Computed values

With r²SCAN+D3(BJ), we obtain for trigonal Sr2TeCl2 in P-3m1, #164 (cell parameters taken from Ca2TeCl2) a shear modulus (Hill average) of 21.77 GPa, a Young's modulus (Hill average) of 58.81 GPa, an elastic constant C11 of 86.35 GPa, an elastic constant C12 of 57.92 GPa and an elastic constant C13 of 54.91 GPa.